[r2SCAN+U+rVV10] C12H18Fe3N4O18 (space group P-1): number of 2p electrons per carbon atom in filled states = 2.0, carbon 2p band centre (filled states only, valence band top at zero) = -6.82 eV, number of 2p electrons per oxygen atom in filled states = 4.9, oxygen 2p band centre (filled states only, valence band top at zero) = -5.26 eV
[r2SCAN meta-GGA] ScAm3O6 (space group R-3): number of 3d electrons per scandium atom in filled states = 1.2, scandium 3d band centre (filled states only, valence band top at zero) = -4.53 eV, number of 6d electrons per americium atom in filled states = 1.2, americium 6d band centre (filled states only, valence band top at zero) = -4.55 eV, number of 5f electrons per americium atom in filled states = 6.2, americium 5f band centre (filled states only, valence band top at zero) = -0.90 eV
[r2SCAN+rVV10] Ba7At2Cl12 (space group P-6): number of 5p electrons per barium atom in filled states = 6.0, barium 5p band centre (filled states only, valence band top at zero) = -11.33 eV, number of 6p electrons per astatine atom in filled states = 5.7, astatine 6p band centre (filled states only, valence band top at zero) = -0.44 eV, number of 3p electrons per chlorine atom in filled states = 5.8, chlorine 3p band centre (filled states only, valence band top at zero) = -1.97 eV
[r2SCAN+rVV10] Ru(SO4)2 (space group C2/m): number of 4d electrons per ruthenium atom in filled states = 5.9, ruthenium 4d band centre (filled states only, valence band top at zero) = -2.83 eV, number of 3p electrons per sulfur atom in filled states = 1.3, sulfur 3p band centre (filled states only, valence band top at zero) = -6.91 eV, number of 2p electrons per oxygen atom in filled states = 4.7, oxygen 2p band centre (filled states only, valence band top at zero) = -3.82 eV
[r2SCAN meta-GGA] Cu3Zn (space group Pm-3m): number of 3d electrons per copper atom in filled states = 9.8, occupied Cu 3d band centre relative to E_F = -3.25 eV, number of 3d electrons per zinc atom in filled states = 10, occupied Zn 3d band centre relative to E_F = -7.75 eV
[r2SCAN+rVV10] InAtBr2 (space group C2/m): number of 5s electrons per indium atom in filled states = 1.0, indium 5s band centre (filled states only, valence band top at zero) = -5.58 eV, number of 5p electrons per indium atom in filled states = 1.5, number of 6p electrons per astatine atom in filled states = 5.1, astatine 6p band centre (filled states only, valence band top at zero) = -1.11 eV, number of 4p electrons per bromine atom in filled states = 5.3
[r2SCAN meta-GGA] NiPtGa6 (space group C2/m): number of 4p electrons per gallium atom in filled states = 2.0, occupied Ga 4p band centre relative to E_F = -3.78 eV
[r2SCAN meta-GGA] Hf3Ni2PtZn3 (space group P-62m): number of 3d electrons per zinc atom in filled states = 9.9, occupied Zn 3d band centre relative to E_F = -7.35 eV
[r2SCAN meta-GGA] ScTa3Fe8 (space group R3m): number of 3d electrons per scandium atom in filled states = 2.0, occupied Sc 3d band centre relative to E_F = -2.24 eV, number of 5d electrons per tantalum atom in filled states = 4.1, occupied Ta 5d band centre relative to E_F = -2.61 eV, number of 3d electrons per iron atom in filled states = 6.8, occupied Fe 3d band centre relative to E_F = -2.69 eV
[r2SCAN meta-GGA] Cs3AgPb4 (space group Pmmn): number of 6p electrons per lead atom in filled states = 2.8, lead 6p band centre (filled states only, valence band top at zero) = -1.31 eV
[r2SCAN+rVV10] HgAsBr (space group P21/m): number of 5d electrons per mercury atom in filled states = 9.9, mercury 5d band centre (filled states only, valence band top at zero) = -6.64 eV, number of 4s electrons per arsenic atom in filled states = 1.8, arsenic 4s band centre (filled states only, valence band top at zero) = -10.16 eV, number of 4p electrons per arsenic atom in filled states = 3.3, arsenic 4p band centre (filled states only, valence band top at zero) = -2.69 eV
[r2SCAN meta-GGA] Zr4Al11Si (space group Pmmm): number of 4d electrons per zirconium atom in filled states = 3.6, occupied Zr 4d band centre relative to E_F = -2.57 eV, number of 3p electrons per aluminum atom in filled states = 2.1, occupied Al 3p band centre relative to E_F = -3.85 eV, number of 3p electrons per silicon atom in filled states = 2.7, occupied Si 3p band centre relative to E_F = -4.12 eV
[r2SCAN meta-GGA] Na2La(CO3)(PO4) (space group P21/m): number of 3p electrons per phosphorus atom in filled states = 1.0, phosphorus 3p band centre (filled states only, valence band top at zero) = -5.41 eV, number of 2p electrons per oxygen atom in filled states = 4.9, oxygen 2p band centre (filled states only, valence band top at zero) = -2.95 eV
[r2SCAN meta-GGA] La6CrO12 (space group R-3): number of 5d electrons per lanthanum atom in filled states = 1.1, lanthanum 5d band centre (filled states only, valence band top at zero) = -1.90 eV, number of 4f electrons per lanthanum atom in filled states = 0.2, lanthanum 4f band centre (filled states only, valence band top at zero) = -0.93 eV, number of 3d electrons per chromium atom in filled states = 3.9, chromium 3d band centre (filled states only, valence band top at zero) = -3.68 eV
[r2SCAN meta-GGA] AgZrO(AsO4) (space group C2/c): number of 4d electrons per silver atom in filled states = 9.9, silver 4d band centre (filled states only, valence band top at zero) = -1.23 eV, number of 4d electrons per zirconium atom in filled states = 1.7, zirconium 4d band centre (filled states only, valence band top at zero) = -4.08 eV, number of 4s electrons per arsenic atom in filled states = 0.5, arsenic 4s band centre (filled states only, valence band top at zero) = -9.58 eV
[r2SCAN meta-GGA] TiFe4Pd (space group F-43m): number of 3d electrons per titanium atom in filled states = 2.9, occupied Ti 3d band centre relative to E_F = -1.80 eV, number of 3d electrons per iron atom in filled states = 6.8, occupied Fe 3d band centre relative to E_F = -2.52 eV, number of 4d electrons per palladium atom in filled states = 9.3, occupied Pd 4d band centre relative to E_F = -3.34 eV